Calculated properties

| Crystal | System | Functional | Remark | Result |
|---|---|---|---|---|
| amorphous SiO2 with 4.1 OH per nm² | MoF6 adsorbed on a full inhibitor layer of bis(dimethylamino)dimethylsilane (bound by SiMe2(NMe2)2 + H* → SiC4H12N* + C2H7N; 2.1 per nm²), 1.45 nm² cell, gas at 10 Pa | transition-state theory on HSE06-D3(BJ)//r2SCAN+rVV10 | not checked against measurements; its electronic state is in doubt; one patch of a glass that a learned potential made; the slab has a lower form; with estimated vibrations | log10 of the equilibrium fractional coverage of the molecular (non-dissociated) precursor state at 400 °C, ignoring its reactions -8.5 |
| NH2/NH-terminated amorphous Si3N4 (4.3 NH2/nm², 4.3 NH/nm²) | tricarbonyl(trimethylenemethane)ruthenium adsorbed on a full inhibitor layer of acetylacetone (enol) (bound by Hacac + NH2* → C5H7O2* + NH3; 3.4 per nm²), 1.16 nm² cell, gas at 10 Pa | transition-state theory on HSE06-D3(BJ)//r2SCAN+rVV10 | not checked against measurements; one patch of a glass that a learned potential made; the slab has a lower form; with estimated vibrations | log10 of the equilibrium fractional coverage of the molecular (non-dissociated) precursor state at 250 °C, ignoring its reactions -9.7 |